isolated Cu adatom at an W-alloyed B-type step edge on Cu(111) (W in alternate edge sites) | transition-state theory on PBEsol (remark: the same calculation in r2SCAN+rVV10 missed its lab check on barriers; the adatom is partly embedded, or the surface buckles under it; the added element's arrangement is assumed) | edge-diffusion jump rate per path along the base of the step at 25 °C: 1700 s⁻¹ | edge-diffusion jump rate per path along the base of the step at 100 °C: 130000 s⁻¹ | edge-diffusion jump rate per path along the base of the step at 250 °C: 1.8e+07 s⁻¹ | edge-diffusion jump rate per path along the base of the step at 400 °C: 2.8e+08 s⁻¹
Ir/Ir(111), single adatom at an A-type step with alternating Ir and Co edge atoms | transition-state theory on RPBE with PBEsol's prefactor (remark: the same calculation in r2SCAN+rVV10 missed its lab check on barriers; the adatom is metastable, as it's lower once it enters or rearranges the surface; the added element's arrangement is assumed) | edge-diffusion jump rate per path along the base of the step at 25 °C: 2e-10 s⁻¹ | edge-diffusion jump rate per path along the base of the step at 100 °C: 6.3e-06 s⁻¹ | edge-diffusion jump rate per path along the base of the step at 250 °C: 0.85 s⁻¹ | edge-diffusion jump rate per path along the base of the step at 400 °C: 590 s⁻¹
isolated Rh adatom at an Si-alloyed B-type step edge on Rh(111) (Si in alternate edge sites) | transition-state theory on r2SCAN+rVV10 with PBEsol's prefactor (remark: this method missed its lab check on barriers; the slab's magnetism may be an artefact; the added element's arrangement is assumed) | edge-diffusion jump rate per path along the base of the step at 25 °C: 1.3e-05 s⁻¹ | edge-diffusion jump rate per path along the base of the step at 100 °C: 0.040 s⁻¹ | edge-diffusion jump rate per path along the base of the step at 250 °C: 360 s⁻¹ | edge-diffusion jump rate per path along the base of the step at 400 °C: 56000 s⁻¹
lone Rh adatom on stepped Ru(0001) at the B step (triangular microfacet) | transition-state theory on RPBE with PBEsol's prefactor (remark: the same calculation in r2SCAN+rVV10 missed its lab check on barriers) | edge-diffusion jump rate per path along the base of the step at 25 °C: 5400 s⁻¹ | edge-diffusion jump rate per path along the base of the step at 100 °C: 260000 s⁻¹ | edge-diffusion jump rate per path along the base of the step at 250 °C: 2.2e+07 s⁻¹ | edge-diffusion jump rate per path along the base of the step at 400 °C: 2.5e+08 s⁻¹